First-principles data

According to r2SCAN, rock-salt HoTe (space group Fm-3m) has a formation energy of -1.47 eV/atom.
According to HSE06, monoclinic K1 La2 Nb1 O6 (space group C2/m) has a formation energy of -3.13 eV/atom.